First-principles data

The (100) surface of Li2PoO4 (P4122) was studied in r2SCAN, where its ionization potential (IP) equals 6.9 eV.
Within r2SCAN, LiMgOF (P4/nmm) is found to have a ΔE<sub>f</sub> of -3.1 eV per atom.
rhombohedral BiSc<sub>3</sub>S<sub>6</sub> (R3) was studied in r2SCAN, where its net spin moment equals 0.0 Bohr magnetons per atom.
Within r2SCAN+rVV10, Ba4Pu2HfO10 (P21/c) is found to have a mean atomic volume of 17 Å3/atom.
trigonal Zr<sub>2</sub>C (P-3m1) was studied in r2SCAN+rVV10, where its ΔE<sub>f</sub> equals -0.7 eV per atom.
BaZr2Ru3 (P4/mmm) was studied in PBEsol, where its density equals 9.06 g cm⁻³, its E<sub>hull</sub> (compound itself excluded from the hull) equals 259 meV/atom and its N(E<sub>F</sub>) equals 0.59 per eV per atom.
Within r2SCAN+rVV10, orthorhombic (NO<sub>2</sub>)IrF<sub>6</sub> (Cmmm) is found to have a largest site-resolved magnetic moment of 0.88 μB, a spontaneous magnetization of 0.00 T and a min(E<sub>non</sub>-FM) − E<sub>FM</sub> of -1 meV per magnetic atom.
rhombohedral Na<sub>9</sub>Ir<sub>8</sub>O<sub>24</sub> (R-3) was studied in r2SCAN, where its bulk modulus B<sub>0</sub> equals 91 GPa.
orthorhombic Cs<sub>2</sub>SnF<sub>4</sub> (Pmmn) was studied in HSE06, where its computed E<sub>gap</sub> equals 4.7 eV.
Within HSE06, hexagonal Cs<sub>3</sub>Gd<sub>2</sub>I<sub>9</sub> (P6<sub>3</sub>/mmc) is found to have a computed E<sub>gap</sub> of 3.4 eV.
Within r2SCAN+rVV10, triclinic FeW<sub>4</sub>(N<sub>2</sub>)<sub>2</sub>(N<sub>3</sub>)<sub>22</sub>Br (1-20) (P1) (remark: perhaps lowered by a distortion) is found to have a surface formation energy of 0.4 J/m2.
Within the study of a defect in HSE06 (with r2SCAN+rVV10's lattice and size correction), S at the Cl position (SCl) in triclinic RbKPbSnBr<sub>2</sub>Cl<sub>4</sub> (P-1) is found to have a HSE06 donor ionization energy of 2.12 eV, an acceptor transition level of the defect above the valence band maximum (HSE06) of 0.48 eV and a distance of the deepest charge transition level from the closer band edge, calculated with HSE06 of 0.48 eV.
Within HSE06, BaSrCa2F8 (I4/mmm) is found to have a computed E<sub>g</sub>^dir of 8.83 eV.
Within r2SCAN, cubic MnFeCo<sub>2</sub> (Fm-3m) is found to have a majority-minus-minority spin polarisation of the current of 71 %, a ħω_p (minimum over directions) of 3.20 eV, a largest principal plasma frequency of 3.20 eV, a resistivity × mean free path (ρλ) of 18.5 10⁻¹⁶ Ω m², a ρλ along the best axis of 18.5 10⁻¹⁶ Ω m² and a resistivity × electron MFP, worst axis of 18.5 10⁻¹⁶ Ω m².
monoclinic Li<sub>2</sub>ZnSnSe<sub>2</sub>S<sub>2</sub> (101) (P2<sub>1</sub>) was studied in r2SCAN, where its surface formation energy equals 0.3 J/m2.
Within r2SCAN, D03 Fe<sub>3</sub>Si is found to have a bulk modulus B<sub>0</sub> of 175 GPa.